With r2SCAN meta-GGA, we obtain for the (011̄2) surface of trigonal CdS₃Sr₂ (P3̄m1, #164) a valence band maximum below the vacuum level of 4.90 eV.
With r2SCAN meta-GGA, we obtain for the (110) surface of orthorhombic Cu₂MgO₄Zr (Pbcm, #57) a valence band maximum below the vacuum level of 4.58 eV.
With r2SCAN meta-GGA, we obtain for the (001) surface of monoclinic O₁₅Ti₈ (C2/m, #12) a valence band maximum below the vacuum level of 5.09 eV.
With r²SCAN+rVV10, we obtain for the (100) surface of SnGe9 (P2/c) a valence band maximum below the vacuum level of 4.55 eV.
Calculations on the (010) surface of triclinic Li₃NaO₅W (P1̄, #2) with r2SCAN meta-GGA yield a valence band maximum below the vacuum level of 4.58 eV.
With r²SCAN+rVV10, we obtain for the (100) surface of monoclinic FMgNSe₂Y₂ (P2₁/m, #11) a valence band maximum below the vacuum level of 4.85 eV.
With r2SCAN meta-GGA, we obtain for the (10-14) surface of YBO3 (R-3c) a valence band maximum below the vacuum level of 6.17 eV.
Calculations on the (100) surface of triclinic La₄O₁₃Si₄ (P1̄, #2) with r2SCAN meta-GGA yield a valence band maximum below the vacuum level of 4.12 eV.
Calculations on the (101̄) surface of monoclinic CeO₈V₂Zn (C2/m, #12) with r2SCAN meta-GGA yield a valence band maximum below the vacuum level of 7.89 eV.
Calculations on the (010) surface of orthorhombic Au₂S₃Si (C222, #21) with r²SCAN+rVV10 yield a valence band maximum below the vacuum level of 5.91 eV.
Calculations on the (101) surface of Cs2As3 (Fddd) with r2SCAN meta-GGA yield a valence band maximum below the vacuum level of 2.83 eV.
With r²SCAN+rVV10, we obtain for the (11-24) surface of BaAuBi (P63/mmc) a valence band maximum below the vacuum level of 3.61 eV.